Computed values

formula; symmetry; theory; calculated bandgap energy [eV]
Cd2BeSSe2; P3m1; DD-RSH-CAM; 2.25